DFT results

## RbNaIn<sub>2</sub>Si<sub>2</sub> (P4mm, tetragonal), lattice parameters set to KNaIn<sub>2</sub>Si<sub>2</sub> values
r2SCAN results
average nearest-neighbour interatomic distance: 2.974 Å
avg. NN distance at the Rb site (13 neighbors): 3.661 Å

## lutetium digermanate (Lu<sub>2</sub>Ge<sub>2</sub>O<sub>7</sub>) (Fd-3m, cubic), lattice parameters set to Lu<sub>2</sub>Si<sub>2</sub>O<sub>7</sub> values
r2SCAN results
average nearest-neighbour interatomic distance: 1.901 Å
avg. NN distance at the Ge site (6 neighbors): 1.842 Å

## Cu<sub>2</sub>SnSiO<sub>6</sub> (Pmm2, orthorhombic), strained +1.5% in shear between [100] and [010]
HSE06 results
remark: not the ground state
average nearest-neighbour interatomic distance: 1.816 Å
min. Si–1NN distance: 1.623 Å
maximum distance from Si to its first-shell neighbors: 1.682 Å

## PdAl (P213), +1.5% shear strain between [110] and [001]
r2SCAN results
average nearest-neighbour interatomic distance: 2.556 Å
min. Pd–1NN distance: 2.542 Å
maximum distance from Pd to its first-shell neighbors: 3.019 Å

## NbVTa<sub>2</sub> (Fm-3m, cubic), lattice parameters set to NbVMo<sub>2</sub> values
r2SCAN results
average nearest-neighbour interatomic distance: 2.720 Å
avg. NN distance at the Ta site (8 neighbors): 2.720 Å

## Cs<sub>2</sub>Li<sub>4</sub>Br<sub>5</sub>Cl (I-42m, tetragonal), strained +3.6% in shear between [100] and [001]
r2SCAN results
average nearest-neighbour interatomic distance: 2.665 Å
min. Cl–1NN distance: 2.387 Å
maximum distance from Cl to its first-shell neighbors: 2.404 Å

## Mg<sub>2</sub>Cd<sub>3</sub>Se<sub>5</sub> (R-3m, rhombohedral), strained +1.8% in shear between [1-100] and [11-20]
HSE06 results
average nearest-neighbour interatomic distance: 2.772 Å
min. Se–1NN distance: 2.742 Å
maximum distance from Se to its first-shell neighbors: 2.849 Å

## RuCu<sub>3</sub>Al<sub>2</sub> (Cmmm, orthorhombic), lattice parameters set to NiCu<sub>3</sub>Al<sub>2</sub> values
r2SCAN results
average nearest-neighbour interatomic distance: 2.505 Å
avg. NN distance at the Ru site (12 neighbors): 2.575 Å